Computed values

[DFT-PBEsol] Ag₃Pd₁₃ (No. 38): density of electronic states g(E) within roughly 0.4 eV on either side of the Fermi level = 1.409 states/eV per atom
[DFT (r2SCAN)] In₂NbRh₄V₃ (No. 38) (remark: doubtful: the average over energy may be far from the value at the Fermi level itself, and can even change the other way): density of electronic states g(E) within roughly 0.4 eV on either side of the Fermi level = 0.757 states/eV per atom
[r²SCAN+SOC] CuLaO₃ (No. 167), barium-on-lanthanum substitution, on 1 of 8 sublattice sites: density of electronic states g(E) within roughly 0.4 eV on either side of the Fermi level = 0.218 states/eV per atom
[hybrid DFT (HSE06)] TeV₃ (No. 223), iodine-on-tellurium substitution, on 1 of 8 sublattice sites: density of electronic states g(E) within roughly 0.4 eV on either side of the Fermi level = 0.481 states/eV per atom
[rev-vdW-DF2] Ag₂AsBaBi (No. 129): density of electronic states g(E) within roughly 0.4 eV on either side of the Fermi level = 0.272 states/eV per atom
[rMS-RPBEl] CFe₃Ti (No. 221), niobium-on-titanium substitution, on 1 of 8 sublattice sites: density of electronic states g(E) within roughly 0.4 eV on either side of the Fermi level = 0.552 states/eV per atom
[hybrid DFT (HSE06)] Ba4Rh2Ag (I-42d): density of electronic states g(E) within roughly 0.4 eV on either side of the Fermi level = 0.411 states/eV per atom
[DFT-PBEsol] CHf₄N₄Ti (No. 87), oxygen-on-nitrogen substitution, on 1 of 16 sublattice sites: density of electronic states g(E) within roughly 0.4 eV on either side of the Fermi level = 0.315 states/eV per atom
[DFT (LDA)] S₂Sn₆Te₇ (No. 1): density of electronic states g(E) within roughly 0.4 eV on either side of the Fermi level = 0.473 states/eV per atom
[DFT-PBEsol] CSi₂ (No. 8), nitrogen-on-carbon substitution (site 1 of 4), on 1 of 12 sublattice sites: density of electronic states g(E) within roughly 0.4 eV on either side of the Fermi level = 0.160 states/eV per atom
[DFT (r2SCAN)] MnAl (Pm-3m), In substituting for Al, 1 in 16: density of electronic states g(E) within roughly 0.4 eV on either side of the Fermi level = 0.579 states/eV per atom, spin polarisation near the Fermi level = -20.10 %, total spin moment per cell = 46.16 Bohr magnetons, maximum local spin moment = 3.024 Bohr magnetons
[rVV10] ordered ZrW₀.₅Mo₀.₅S₄ (No. 25), neutral missing sulfur atom (next to 1 W and 2 Zr), 24-site supercell: density of electronic states g(E) within roughly 0.4 eV on either side of the Fermi level = 0.512 states/eV per atom